Calculated properties

SG4 predicts that the neutral boron interstitial (Bᵢ) in Al₁₀CuMo (P1̄, #2) (36-atom cell, from the pure elements) (remark: doubtful: it includes the strain energy of another functional's geometry) has a defect formation energy of 0.98 eV.

AM05 gives neutral antisite titanium on the tin sublattice (TiSn) in SnTiScN (P6₃mc, #186) (32-atom cell, from the pure elements) (remark: doubtful: it includes the strain energy of another functional's geometry) a defect formation energy of 1.48 eV.

HSE06 hybrid DFT predicts that a neutral rhodium monovacancy (VRh) in Sn₂Rh₃Y (P6mm, #183) (36-atom cell, from the pure elements) (remark: doubtful: it includes the strain energy of another functional's geometry) has a defect formation energy of 1.97 eV.

PBEsol+D3(BJ) gives a neutral native sulfur interstitial (Sᵢ) in mercury indium sulfide (I4₁/amd, #141) (28-atom cell, from the pure elements) (remark: doubtful: it includes the strain energy of another functional's geometry) a defect formation energy of 0.81 eV.

rMS-RPBEl gives neutral antisite arsenic on the phosphorus sublattice (AsP) (site 2 of 2) in La₆As₂P₃S (C2/m, #12) (36-atom cell, from the pure elements) (remark: doubtful: it includes the strain energy of another functional's geometry) a defect formation energy of 0.07 eV.

DFT (PBEsol) gives a neutral calcium monovacancy (VCa) (site 2 of 2) in AuCa₂Sr₂ (C2/m, #12) (30-atom cell, from the pure elements) (remark: doubtful: a label or description may not fit the structure that was computed) a defect formation energy of 0.87 eV.

MACE-MPA-0 (machine-learned potential) predicts that a neutral carbon monovacancy (VC) in Ge₇C (P4̄3m, #215) (32-atom cell, C-rich) has a defect formation energy of -0.42 eV.

r2SCAN meta-GGA predicts that a neutral silicon monovacancy (VSi) (6-fold site) in Fe₂Si₃ (P3̄m1, #164) (30-atom cell, Si-rich) has a defect formation energy of 1.38 eV.

r²SCAN+rVV10 predicts that a neutral iron monovacancy (VFe) (next to 8 Fe) in PtFe₇ (Im3̄m, #229) (32-atom cell, Pt-rich) (remark: doubtful: it includes the strain energy of another functional's geometry) has a defect formation energy of 1.88 eV.

BLYP gives a neutral germanium monovacancy (VGe) (site 6 of 6) in Ge₅Si₂ (Imm2, #44) (28-atom cell, Ge-rich) (remark: doubtful: it includes the strain energy of another functional's geometry) a defect formation energy of 1.55 eV.

DFT (PBEsol) predicts that a neutral phosphorus monovacancy (VP) (site 1 of 3) in Ga₆N₂P₃As (P3m1, #156) (36-atom cell, from the pure elements) (remark: doubtful) has a defect formation energy of 2.59 eV.

DFT (PBEsol) predicts that the neutral carbon interstitial (Cᵢ) in filled beta-Mn-type Ni₂Mo₃N (24-atom cell, from the pure elements) has a defect formation energy of 1.97 eV.

DFT (PBEsol) gives neutral antisite silver on the antimony sublattice (AgSb) (site 1 of 2) in silver antimony telluride (P3̄m1, #164) (36-atom cell, from the pure elements) a defect formation energy of -0.30 eV.

HSE06 hybrid DFT predicts that a neutral nitrogen monovacancy (VN) (next to 2 Ti and 4 W) in W₃TaTi₂N₆ (Pmm2, #25) (24-atom cell, from the pure elements) (remark: doubtful: it includes the strain energy of another functional's geometry) has a defect formation energy of 3.32 eV.

r²SCAN+D3(BJ) predicts that the neutral hydrogen interstitial (Hᵢ) in ThNa₂F₆ (P321, #150) (27-atom cell, from the pure elements) has a defect formation energy of 3.68 eV.

SG4 gives neutral antisite zinc on the gold sublattice (ZnAu) in ZnAuY₂ (Fm3̄m, #225) (32-atom cell, from the pure elements) (remark: doubtful: it includes the strain energy of another functional's geometry) a defect formation energy of 0.90 eV.

SevenNet-0 (machine-learned potential) predicts that a neutral rhodium monovacancy (VRh) in Al₂CuRh (Fm3̄m, #225) (32-atom cell, from the pure elements) has a defect formation energy of 1.91 eV.

PBEsol+D3(BJ) gives neutral antisite sulfur on the tellurium sublattice (STe) (next to 3 Hg and 1 Zn) in Zn₂HgSTe₂ (P3m1, #156) (24-atom cell, from the pure elements) (remark: doubtful: it includes the strain energy of another functional's geometry) a defect formation energy of -0.45 eV.

SevenNet-l3i5 (machine-learned potential) predicts that a neutral aluminum monovacancy (VAl) (next to 12 Al, 1 Ca and 1 Rh) in Al₁₁RhCa (P1̄, #2) (26-atom cell, from the pure elements) has a defect formation energy of 0.61 eV.

r²SCAN+SOC gives a neutral Cd-on-S antisite (site 1 of 4) in Cd4SnS4Se (R3m) (30-atom cell, from the pure elements) (remark: doubtful: it includes the strain energy of another functional's geometry) a defect formation energy of 3.49 eV.

HSE06+D3(BJ) predicts that neutral antisite gallium on the tellurium sublattice (GaTe) in Ga₂In₂S₃Te (P3m1, #156) (32-atom cell, from the pure elements) (remark: doubtful: it includes the strain energy of another functional's geometry) has a defect formation energy of 2.57 eV.

r²SCAN+SOC predicts that a neutral Sn vacancy (next to 3 Ge and 1 Sn) in Sn2GeSi (Cm) (24-atom cell, from the pure elements) (remark: doubtful: it includes the strain energy of another functional's geometry) has a defect formation energy of 2.51 eV.

DFT-LDA gives a neutral As interstitial in InGa4AsSb4 (Cm) (30-atom cell, from the pure elements) (remark: doubtful: it includes the strain energy of another functional's geometry) a defect formation energy of 2.26 eV.

DFT (PBEsol) predicts that a neutral native zinc interstitial (Znᵢ) in zinc polonide (F4̄3m, #216) (32-atom cell, Zn-rich) (remark: doubtful) has a defect formation energy of 1.37 eV.

AM05 gives a neutral Ba vacancy in Ba2SnBiO6 (Fm-3m) (40-atom cell, from the pure elements) (remark: doubtful: it includes the strain energy of another functional's geometry) a defect formation energy of 6.39 eV.

SevenNet-0 (machine-learned potential) predicts that a neutral barium monovacancy (VBa) in Ir₃Ba₂O₈ (C2/m, #12) (26-atom cell, from the pure elements) has a defect formation energy of 5.38 eV.

DFT (PBEsol) predicts that a neutral scandium monovacancy (VSc) (site 1 of 2) in TaHfSc₂C₄ (P2/m, #10) (32-atom cell, from the pure elements) has a defect formation energy of 8.25 eV.

rev-vdW-DF2 gives a neutral native platinum interstitial (Ptᵢ) in PtTiS₄ (P3̄m1, #164) (24-atom cell, from the pure elements) a defect formation energy of 0.83 eV.

r2SCAN meta-GGA predicts that neutral antisite iron on the tantalum sublattice (FeTa) in AlFeRuTa (F4̄3m, #216) (32-atom cell, from the pure elements) has a defect formation energy of 1.84 eV.

LAK gives a neutral native lead interstitial (Pbᵢ) in Pb₂MgS₂Se (I4/mmm, #139) (30-atom cell, from the pure elements) (remark: doubtful: it includes the strain energy of another functional's geometry) a defect formation energy of 3.16 eV.

N12 predicts that a neutral yttrium monovacancy (VY) (site 2 of 3) in Y₅LaAs₆ (C2/m, #12) (36-atom cell, from the pure elements) (remark: doubtful: it includes the strain energy of another functional's geometry) has a defect formation energy of 6.06 eV.

PET-OMat-S (machine-learned potential) predicts that neutral antisite gold on the yttrium sublattice (AuY) in Ga₄AgAu₃Y₂ (P4̄m2, #115) (30-atom cell, from the pure elements) has a defect formation energy of 2.88 eV.